Computed values

Calculations on ordered AtBr2.5Cl0.5 in Cm, monoclinic with HSE06+D3(BJ) (remark: doubtful: it relaxed to a cell whose proportions differ from the given one's by over 8%) yield a V/N of 34 A^3/atom.
Calculations on a neutral Te interstitial (Te_i) in Hf3S2Se3Te in Cm, monoclinic (27-atom cell, chemical potentials of the pure elements) with optB88-vdW (remark: doubtful: it includes the strain energy of another functional's geometry) yield an E_f of 2.8 eV.
Calculations on TiWCr2N2 in P4mm with vdW-DF-cx yield an electronic DOS in a window of about ±0.4 eV centered on the Fermi energy of 0.420 states/eV per atom.
With PBEsol, we obtain for the (010) surface of RbCO2 in Pbam (5.6 Å film) a workfunction of 3.6 eV.
Calculations on substitutional Ge (GeFe) in hcp Fe in P63/mmc, hexagonal (1 out of 36) with PBEsol (remark: doubtful: it relaxed to a cell whose proportions differ from the given one's by over 8%) yield a substitution energy E_sub of -0.1 eV.
With MACE-MPA-0 (machine-learned potential), we obtain for an Al atom occupying a B lattice site (AlB) in BaSb2B2O7 in R32, rhombohedral (1 out of 6) a substitution energy E_sub of -1.5 eV.
Calculations on a Sn atom occupying an Al lattice site (SnAl) in BiAlS2 in C2/m, monoclinic (1 out of 8) with PET-OMAD-S (machine-learned potential) yield a substitution energy E_sub of 2.0 eV.
Calculations on AlCo2FeC in P2/m, monoclinic with HSE06 yield an electronic DOS in a window of about ±0.4 eV centered on the Fermi energy of 0.116 states/eV per atom, a degree of spin polarisation around E_F of 42.53 % and a maximum atom-resolved spin moment of 2.600 Bohr magnetons.
Calculations on Se substituting for Te (site 2 of 3) in Sc5Te8 in C2/m (1 in 16) with OFR2 yield an electronic DOS in a window of about ±0.4 eV centered on the Fermi energy of 0.305 states/eV per atom.
Calculations on V2Al2O7 in C2/c, monoclinic with r2SCAN+D3(BJ)-ATM yield a V/N of 11 A^3/atom.
With PBEsol, we obtain for Ga substituting for Mg in karrooite (MgTi2O5) in Cmcm (1 in 6) (remark: doubtful: the moment doesn't fit the electron count, so bands are partly filled on this k-mesh) a total magnetic moment per cell of 0.709 Bohr magnetons and a maximum atom-resolved spin moment of 0.061 Bohr magnetons.
Calculations on Zr2CrTiMn2 in Cmcm with HSE06 yield a formation enthalpy of 0.8 eV atom⁻¹.
With PBEsol, we obtain for the (010) surface plane of AlZnCu4 in C2/m, monoclinic (3.5 Å slab) (remark: doubtful) an electronic DOS in a window of about ±0.2 eV centered on the Fermi energy of 0.519 states/eV per atom.
Calculations on the (11-20) surface plane of ordered Ga0.5Al0.5As0.5Sb0.5 in R3m, rhombohedral (4.2 Å slab) with HSE03 yield an ionization energy of 5.6 eV.
With r2SCAN, we obtain for a neutral Mg-on-Pt antisite in MgHfPt2Bi2 in Fdd2 (24-atom cell, from the pure elements) an E_f of 3.8 eV.
Calculations on Pd3Te in I-4, tetragonal with HSE06 yield an electronic DOS in a window of about ±0.4 eV centered on the Fermi energy of 0.289 states/eV per atom.